Computed values

Q: What does HISS give for the Ti$_{2}$Au$_{2}$C (10$\bar{1}$1) surface (space group R$\bar{3}$m) (t$_{film}$ = 7.9 Å)?
A: The calculated E$_{gap}$ is 0.0 eV.

Task: estimate the HSE result for the Zr$_{5}$Al$_{3}$ (101) surface (space group I4/mcm) (t$_{film}$ = 12.0 Å).
Answer: calculated E$_{gap}$ 0.0 eV

Task: estimate the HISS result for a (110) thin film of Ti$_{3}$RhPt$_{2}$ (film thickness ca. 8 Å, Miller indices {110} in the underlying tetragonal lattice, Ni substitution at the outermost Pt positions).
Answer: calculated E$_{gap}$ 0.0 eV

Task: estimate the HSE result for Co3PdNi2 (space group P4/mmm).
Answer: calculated E$_{gap}$ 0.0 eV

Task: estimate the HSE result for the RuIr$_{5}$Ga$_{4}$ (110) surface (space group P4/mmm) (t$_{film}$ = 8.0 Å).
Answer: calculated E$_{gap}$ 0.0 eV

Task: estimate the GGA-PBEsol result for ZnSiO$_{3}$ (space group Pnma).
Answer: calculated E$_{gap}$ 3.8 eV

Q: What does HISS give for the Li$_{3}$CuCl$_{4}$ (11$\bar{2}$0) surface (space group R3m) (t$_{film}$ = 5.7 Å)?
A: The calculated E$_{gap}$ is 5.2 eV.

Q: What does HSE give for the MgZnSe$_{2}$ (100) surface (space group Pmn2$_{1}$) (t$_{film}$ = 6.1 Å)?
A: The calculated E$_{gap}$ is 3.3 eV.